Simulation summary

In the lab, unstrained CoPt (L10, P4/mmm) shows a magnetic anisotropy constant of 5 MJ/m³ (uniaxial Ku, rounded to one digit). According to PBEsol, CoPt (P-3m1) (+0.5% isotropic strain within the (0001) plane) (remark: doubtful) has a magnetocrystalline anisotropy energy (positive for an easy axis) of 0.023 meV atom⁻¹ and a magnetocrystalline anisotropy energy density (positive for an easy axis) of 0.278 MJ/m³.
Measurements on unstrained Fe3Al (Fe3Al-type ordered, Fm-3m) find a magnetic anisotropy constant of -0.008 MJ/m³ (298 K, K1, annealed, ordered). According to LDA, D03 Fe3Al (-1.2% axial strain in the [111] direction) (remark: doubtful) has a magnetocrystalline anisotropy energy (positive for an easy axis) of 0.007 meV atom⁻¹, a magnetocrystalline anisotropy energy density (positive for an easy axis) of 0.105 MJ/m³, an atomic orbital magnetic moment (most magnetic element) of 0.017 Bohr magnetons, an E_strain of 2.016 meV atom⁻¹ and an axial stress under uniaxial loading (tensile positive) of -5.376 GPa.